DFT results

zincblende SiGe, (B_Si + Vac_Si) complex, ordered compound, not a random alloy, M_tot(q = -2) = 1 μB, M_tot(q = -3) = 0 μB by DD-r²SCAN (remark: the spin is unsure; the same atoms are lower as another defect; the pair isn't bound at some charges) -> mass-weighted atomic displacement between the relaxed -2 and -3 charge states 3.71 amu^½ Å, largest atomic displacement between the -2 and -3 charge states 0.22 angstrom